First-principles data

LDA predicts that monoclinic POF in P21 has a calculated largest energy gap near the Fermi level of 3.807 eV and a calculated E_LUMO − E_HOMO of 3.807 eV.

mBEEF predicts that Nb substituting for Ti in BaSrTiSe4 in P21/m (1 in 4) has a total spin moment ms of the cell of 0.999 μ_B and a largest local spin magnetic moment μ_spin of 0.711 μ_B.

r2SCAN predicts that tetragonal Hf4MoGe3 (1 0 0) in I4/mcm (10.4 Å thick) has an electronic density of states near the Fermi level (within about 0.2 eV) of 0.894 states/eV per atom.

PBEsol predicts that trigonal SrMn2F6 in P-31m has an isotropic shear modulus μ (Hill approximation) of 21.89 GPa, a polycrystalline Young's modulus (Hill) of 59.12 GPa, a c11 of 100.5 GPa, a c12 of 60.08 GPa, a c13 of 54.57 GPa and a c33 of 69.80 GPa.

r2SCAN predicts that Bi substituting for Sn (site 1 of 2) in Ge3Sn2SiN8 in Pm (1 in 4) has a total spin moment ms of the cell of 0.925 μ_B and a largest local spin magnetic moment μ_spin of 0.198 μ_B.

PBEsol predicts that a V_Mg^0 center in tetragonal MgPt2In in I4/mmm (32-atom simulation cell, with respect to the elemental phases) (remark: doubtful) has an energy of formation of 1.89 eV.

HSE06 predicts that a neutral Te-on-Br antisite in a sheet of RhTeBr (36-atom cell) has a calculated largest energy gap near the Fermi level of 0.499 eV and a calculated E_LUMO − E_HOMO of 0.000 eV.

PET-MAD-S 1.6 (machine-learned potential) predicts that tetragonal Mg3Au2In (1 0 1) in P4/mmm (12.5 Å thick) has a surface energy of 0.97 J/m^2.